Computed values

AlIn3O4 (space group Amm2) | DFT-PBEsol | formation energy per atom -1.67 eV per atom
Mg6CdO7 (space group Immm) | vdW-DF-C09 (remark: doubtful: it includes the strain energy of another functional's geometry) | formation energy per atom -2.80 eV per atom
MgHg2Zn3Se6 (space group P3m1) | r2SCAN+D4 (remark: doubtful: it includes the strain energy of another functional's geometry) | formation energy per atom -0.71 eV per atom
BaPdAgSnGe (space group Imm2) | DFT-r2SCAN | formation energy per atom -0.52 eV per atom
Hf3ZrC4 (space group I4/mmm) | DFT-r2SCAN | formation energy per atom -1.12 eV per atom
Hf2TaS2Se4 (space group P3m1) | vdW-DF-cx (remark: doubtful: it includes the strain energy of another functional's geometry) | formation energy per atom -1.34 eV per atom
Nb2MoRu9 (space group P-3m1) | PET-MAD-S 1.6 (machine-learned potential) | formation energy per atom -0.08 eV per atom
Sc2Ni2Si (space group Immm) | DFT-HSE06 | formation energy per atom -0.75 eV per atom
TaRh (space group P4/mmm) | rMS-RPBEl | formation energy per atom -0.51 eV per atom
CaPtNiGa2 (space group I-4m2) | MS-PBEl | formation energy per atom -0.64 eV per atom
KCl3 (space group R-3m) | DFT-HSE06 | formation energy per atom -1.00 eV per atom
rhombohedral double perovskite Ba2BiSbO6 | DFT-r2SCAN | formation energy per atom -2.24 eV per atom
TiIr2Ga (space group Fm-3m) | PET-OMat-S (machine-learned potential) | formation energy per atom -0.67 eV per atom
PbTaO3 (space group Pm-3m) | DFT-PBEsol | formation energy per atom -2.10 eV per atom
Sr2CdAsSb (space group Cmc21) | DFT-HSE06 | formation energy per atom -1.04 eV per atom
Sr2YS3 (space group P-3m1) | AM05 | formation energy per atom -2.20 eV per atom